DFT results

| crystal | symmetry | case | functional | net magnetic moment μ [μB/atom] |
|---|---|---|---|---|
| Fe5Pt4Ni4 | I4/m | at 4 GPa | BEEF-vdW | 1.37 |
| PtCo$_2$IrSi$_4$ | Pmmm, no. 47 | on the lattice of IrCo2NiSi4 | LDA | 0.00 |